Crystal & Theory & Remark & E$_{elec}$(products) − E$_{elec}$(reactants) [eV] & Reaction free energy ΔG(T = 200 °C, p$_i$ = 1 bar for each gas) [eV] & Reaction free energy ΔG(T = 300 °C, p$_i$ = 1 bar for each gas) [eV] & Reaction free energy ΔG(T = 400 °C, p$_i$ = 1 bar for each gas) [eV] \\
\hline
the reaction Mo(CH2CHCH2)Cp(CO)2(g) + 7 O2(g) → Mo(s) + 6 CO2(g) + 4 CO(g) + 5 H2(g) & rev-vdW-DF2 & this method missed its lab check, putting depositions too far uphill & -23.54 & -28.75 & -29.65 & -30.56 \\
reaction Pt(CH3)2(CO)2(g) + 5/3 O3(g) → Pt(s) + 2/3 CO2(g) + 2 CO(g) + 5/3 O2(g) + 4/3 CH4(g) + 1/3 H2O(g) & r2SCAN+rVV10//rev-vdW-DF2 & this method missed its lab check, putting depositions too far uphill & -6.46 & -8.56 & -8.98 & -9.39 \\